First-principles data

a single Al adatom at a B step (with a triangular microfacet) of Cu(111) by transition-state theory on RPBE with r2SCAN+rVV10's prefactor (remark: the same calculation in r2SCAN+rVV10 missed its lab check on barriers; the adatom is metastable, as it's lower once it enters or rearranges the surface) → rate per path of descending the step by a hop (25 °C) 94000 s⁻¹, rate per path of descending the step by a hop (100 °C) 3.1e+06 s⁻¹, rate per path of descending the step by a hop (250 °C) 1.7e+08 s⁻¹, rate per path of descending the step by a hop (400 °C) 1.6e+09 s⁻¹